First-principles data

With SevenNet-0 (machine-learned potential), we obtain for TiMoGe (space group Pmm2) a volume of 15.7 Å³ per atom.
Calculations on tetragonal ScHfCuZn (space group P4mm) with AM05 yield a formation energy of -0.21 eV per atom.
Calculations on tetragonal ordered Mg$_{0.25}$Cd$_{0.75}$S (space group I-42m) with r2SCAN (remark: without LO-TO splitting) yield a highest zone-center phonon of 340 cm⁻¹.
With SOGGA, we obtain for hexagonal InNiSe$_2$ (space group P-6m2) (remark: doubtful) a density of states within about 0.4 eV of the Fermi level of 0.724 states/eV per atom.
Calculations on trigonal VMoN (space group P31m) with PBEsol yield a formation energy of -0.78 eV per atom.
With BEEF-vdW, we obtain for orthorhombic Nb$_5$Pt$_3$ (space group Cmmm) a volume of 17.1 Å³ per atom.
With r2SCAN, we obtain for monoclinic ordered Ge$_{0.5}$Si$_{1.5}$C$_3$ (space group Cm) (external pressure of 10 GPa) a density of states within about 0.2 eV of the Fermi level of 0.139 states/eV per atom.
With WC, we obtain for hexagonal TaMoC$_2$ (space group P-6) (at the lattice parameters of TaNbC$_2$) a density of states within about 0.4 eV of the Fermi level of 0.408 states/eV per atom.